Calculated properties

According to SOGGA, NbMo5W3 in Imm2 has an electronic density of states near the Fermi level (within about 0.2 eV) of 0.463 states/eV per atom. At the WC level, CdGa2 in I4/mmm (remark: doubtful) shows an electronic density of states near the Fermi level (within about 0.2 eV) of 0.410 states/eV per atom and a ⟨vF⟩ of 12.02 10⁵ m/s. At the WC level, monoclinic TaZr2C2 in C2/c shows an electronic density of states near the Fermi level (within about 0.2 eV) of 0.402 states/eV per atom. According to TM, Y2SnC in P63/mmc has an electronic density of states near the Fermi level (within about 0.2 eV) of 0.361 states/eV per atom. At the LDA level, Zr2MoGe6 in C222 shows an electronic density of states near the Fermi level (within about 0.2 eV) of 0.277 states/eV per atom. At the LDA level, α-elemental iron ([111] axis strained uniaxially by -2.4%) shows an electronic density of states near the Fermi level (within about 0.2 eV) of 0.984 states/eV per atom, a ⟨vF⟩ of 4.271 10⁵ m/s, a spin polarisation near the Fermi level of 35.06 %, a maximum local spin moment of 1.999 μ_B, a magnetocrystalline anisotropy energy E_MCA (positive favors an easy axis) of -0.015 meV per atom and a volumetric magnetocrystalline anisotropy Kmc (positive for easy axis, negative for easy plane) of -0.229 MJ/m³. When unstrained Fe (Im-3m) is measured, the magnetic anisotropy constant is 0.048 MJ/m³ (298 K). When unstrained Fe (α, Im-3m) is measured, the ordered moment is 2.175 μB (for Fe, 300 K, spin moment). According to PBEsol, tetragonal Co2FeGe in P4/mmm (under biaxial strain of -0.8% in the (001) plane) has an electronic density of states near the Fermi level (within about 0.2 eV) of 0.855 states/eV per atom, a ⟨vF⟩ of 2.462 10⁵ m/s, a spin polarisation near the Fermi level of -59.49 %, a maximum local spin moment of 2.670 μ_B, a magnetocrystalline anisotropy energy E_MCA (positive favors an easy axis) of -0.052 meV per atom and a volumetric magnetocrystalline anisotropy Kmc (positive for easy axis, negative for easy plane) of -0.736 MJ/m³. At the PBEsol level, tetragonal La2BaO2 in I4/mmm (under biaxial strain of +2% in the (110) plane) shows an electronic density of states near the Fermi level (within about 0.2 eV) of 1.065 states/eV per atom, an E(ε) − E(0) of 4.178 meV per atom and an average of the two in-plane principal stresses (tension taken as positive) of 1.118 GPa. According to r2SCAN, Ti2TaVN2 in P4mm has an electronic density of states near the Fermi level (within about 0.2 eV) of 0.476 states/eV per atom. According to MS0, Na4Si3Ge in Pmm2 has an electronic density of states near the Fermi level (within about 0.2 eV) of 0.237 states/eV per atom. According to r2SCAN, orthorhombic Ga2Nb5TiC2 in Amm2 has an electronic density of states near the Fermi level (within about 0.2 eV) of 0.447 states/eV per atom, a VRH shear modulus G of 104.1 GPa, a Hill-averaged Young's modulus of 265.8 GPa, a ν (Hill average) of 0.277, a speed of sound (longitudinal, polycrystalline) of 6.657 km/s and a vt (polycrystal) of 3.696 km/s. According to MVS, Hf2NbMo3 in R-3m (+2% biaxial strain in the (0001) plane, other dimensions held) has an electronic density of states near the Fermi level (within about 0.2 eV) of 0.548 states/eV per atom. According to HSE06, Sc2PtGa in P4/mmm has an electronic density of states near the Fermi level (within about 0.2 eV) of 0.312 states/eV per atom and a ⟨vF⟩ of 7.564 10⁵ m/s. According to HSE06, Hf4Fe3Rh in P4/mmm has an electronic density of states near the Fermi level (within about 0.2 eV) of 0.510 states/eV per atom and a maximum local spin moment of 2.681 μ_B. At the HSE12 level, Sc2PSe in Pmmn shows an electronic density of states near the Fermi level (within about 0.2 eV) of 0.232 states/eV per atom. At the PBEsol level, orthorhombic Pd6FeMn2 in Fmmm (remark: not the ground state) shows an electronic density of states near the Fermi level (within about 0.2 eV) of 0.857 states/eV per atom, a spin polarisation near the Fermi level of -31.03 % and a maximum local spin moment of 3.665 μ_B. At the r2SCAN level, tetragonal Ga2Co4WMg in P4/mmm shows an electronic density of states near the Fermi level (within about 0.2 eV) of 0.453 states/eV per atom, a spin polarisation near the Fermi level of 28.33 % and a maximum local spin moment of 0.793 μ_B. At the HSE06 level, Ta7Fe in Im-3m shows an electronic density of states near the Fermi level (within about 0.2 eV) of 0.903 states/eV per atom. According to PBEsol+SOC, hexagonal Co7Mn in P-6m2 (remark: doubtful) has an electronic density of states near the Fermi level (within about 0.2 eV) of 0.950 states/eV per atom, a maximum local spin moment of 2.388 μ_B and a maximum absolute site-resolved orbital moment m_orb of 0.065 μ_B. According to LDA, orthorhombic Cu2MnB4 in Immm has an electronic density of states near the Fermi level (within about 0.2 eV) of 0.456 states/eV per atom, a spin polarisation near the Fermi level of -15.44 %, a maximum local spin moment of 1.465 μ_B, a magnetocrystalline anisotropy energy E_MCA (positive favors an easy axis) of 0.017 meV per atom, a volumetric magnetocrystalline anisotropy Kmc (positive for easy axis, negative for easy plane) of 0.344 MJ/m³ and an orbital moment m_orb of the most strongly magnetic element of -0.019 μ_B. At the optB88-vdW level, CrFe3Se4 in P-43m shows an electronic density of states near the Fermi level (within about 0.2 eV) of 1.202 states/eV per atom, a spin polarisation near the Fermi level of -50.33 % and a maximum local spin moment of 2.548 μ_B. According to HSE06, rhombohedral BiAu2AgSr4 in R-3m has an electronic density of states near the Fermi level (within about 0.2 eV) of 0.335 states/eV per atom. At the r2SCAN level, tetragonal PdMn in P4/mmm (under biaxial strain of +1% in the (001) plane) (remark: not the ground state) shows an electronic density of states near the Fermi level (within about 0.2 eV) of 0.432 states/eV per atom, a ⟨vF⟩ of 6.694 10⁵ m/s, a spin polarisation near the Fermi level of -31.24 %, a maximum local spin moment of 4.149 μ_B, an E(ε) − E(0) of 1.537 meV per atom and an average of the two in-plane principal stresses (tension taken as positive) of 1.008 GPa. Measurements on unstrained PdMn (CuAuI type, P4/mmm) find an ordered moment of 4.4 μB (for Mn, 298 K, neutron diffraction). At the MS1 level, orthorhombic PdPt4Fe5 in Pmmm shows an electronic density of states near the Fermi level (within about 0.2 eV) of 0.588 states/eV per atom, a spin polarisation near the Fermi level of -42.94 % and a maximum local spin moment of 3.141 μ_B.